* Al$_{4}$AuCu$_{3}$O$_{8}$ (R-3m, #166): r2SCAN density 6.36 g/cm³, energy above competing phases 36 meV/atom, cohesive energy 5.50 eV/atom
* kappa-aluminum(III) oxide: r2SCAN density 3.77 g/cm³, energy above competing phases 25 meV/atom, cohesive energy 6.42 eV/atom; vs measured: density = 3.72 g/cm³ (κ); Al2O3 (phase not stated): cohesive energy = 734.05 kcal/mol (enthalpy of atomisation at 298.15 K)
* KGd3O2NI3 (C2/m): r²SCAN+rVV10 density 5.88 g/cm³, energy above competing phases 63 meV/atom, cohesive energy 5.30 eV/atom
* HfPdGe (F-43m): r2SCAN density 10.46 g/cm³, energy above competing phases 82 meV/atom, cohesive energy 5.56 eV/atom